Calculated properties

* bare Cu(111), trimethylaluminium adsorbed on a full inhibitor layer of butanethiol (bound by BuSH → C4H9S* + ½ H2; 6.1 per nm²), 1.48 nm² cell: r2SCAN+rVV10 (remark: not checked against measurements) adsorption energy of the intact molecule, negative when bound -0.31 eV
* amorphous HfO₂ with 6.7 OH/nm², MoO2Cl2 adsorbed on a full inhibitor layer of butylphosphonic acid (bound by BuPO3H2 + OH* → PC4H10O3* + H2O; 3.3 per nm²), simulation cell cross-section 1.19 nm²: optB88-vdW//r2SCAN+rVV10 (remark: not checked against measurements; includes a rearrangement of the surface; one patch of a glass that a learned potential made; the reference layer relaxed to a lower form) adsorption energy of the intact molecule, negative when bound -0.77 eV
* clean (0001) surface of ruthenium, bis(ethylcyclopentadienyl)ruthenium adsorbed on a full inhibitor layer of benzaldehyde (bound by benzaldehyde → C7H5O* + ½ H2; 2.5 per nm²), simulation cell cross-section 1.57 nm²: rev-vdW-DF2//r2SCAN+rVV10 (remark: not checked against measurements) adsorption energy of the intact molecule, negative when bound -0.89 eV
* amorphous SiO2 with 4.1 OH per nm², tricarbonyl(trimethylenemethane)ruthenium adsorbed on a full inhibitor layer of butanoic acid (bound by nPrCOOH + OH* → C4H7O2* + H2O; 3.4 per nm²), less one molecule per cell,, 1.45 nm² cell: HSE06-D3(BJ)//r2SCAN+rVV10 (remark: not checked against measurements; one patch of a glass that a learned potential made; the slab has a lower form) adsorption energy of the intact molecule, negative when bound -0.62 eV
* amorphous Si₃N₄ film surface with NH₂ and NH site densities of 4.3 and 4.3 nm⁻², respectively, PCl3 adsorbed, simulation cell cross-section 1.16 nm²: ωB97M-V//r2SCAN+rVV10 (remark: not checked against measurements; one patch of a glass that a learned potential made; the adsorbed molecule has a nearly broken bond; the slab has a lower form) adsorption energy of the intact molecule, negative when bound -0.88 eV
* amorphous Al2O3 with 7.2 F per nm², MoOCl4 adsorbed, 1.11 nm² cell: r2SCAN+rVV10 (remark: not checked against measurements; includes a rearrangement of the surface; one patch of a glass that a learned potential made; the slab has a lower form) adsorption energy of the intact molecule, negative when bound -1.26 eV
* bare Mo(110), bis(tert-butylimido)bis(dimethylamido)molybdenum adsorbed on a full inhibitor layer of butanal (bound by butanal → C4H7O* + ½ H2; 5.9 per nm²), less one molecule per cell,, 1.54 nm² cell: optB88-vdW//r2SCAN+rVV10 (remark: not checked against measurements) adsorption energy of the intact molecule, negative when bound -1.02 eV
* bare TiN(100), H2 adsorbed on a full inhibitor layer of hexamethyldisilazane (bound by SiMe3(NHSiMe3) → Si2C6H18N* + ½ H2; 1.7 per nm²), 1.78 nm² cell: RPBE//r2SCAN+rVV10 (remark: r2SCAN+rVV10 missed its lab check on layers' densities and losses) adsorption energy of the intact molecule, negative when bound 0.01 eV
* bare W(110), Mo(CO)6 adsorbed on a full inhibitor layer of benzotriazole (bound by benzotriazole → C6H5N3*; 2.0 per nm²), 1.48 nm² cell: rev-vdW-DF2//r2SCAN+rVV10 (remark: not checked against measurements) adsorption energy of the intact molecule, negative when bound -0.44 eV
* bare Pt(111), tricarbonyl(trimethylenemethane)ruthenium adsorbed, 1.07 nm² cell: r2SCAN+rVV10 (remark: its electronic state is in doubt; the adsorbed molecule has a nearly broken bond) adsorption energy of the intact molecule, negative when bound -3.96 eV
* hydroxylated monoclinic ZrO2(-111), with 4.5 bridging OH per nm², tetrakis(dimethylamido)hafnium adsorbed on a full inhibitor layer of aniline (bound by aniline + OH* → C6H6N* + H2O; 2.3 per nm²), less one molecule per cell,, 1.33 nm² cell: optB88-vdW//r2SCAN+rVV10 (remark: not checked against measurements) adsorption energy of the intact molecule, negative when bound -1.34 eV
* Cu₂O(100) with a bridging OH density of 5.6 nm⁻², as a model of the native oxide on Cu, MoCl5 adsorbed on a full inhibitor layer of butanethiol (bound by BuSH + OH* → C4H9S* + H2O; 5.6 per nm²), simulation cell cross-section 1.43 nm²: r2SCAN+rVV10 (remark: not checked against measurements; the adsorbed precursor is ionized, so this holds only at about one per cell) adsorption energy of the intact molecule, negative when bound -0.96 eV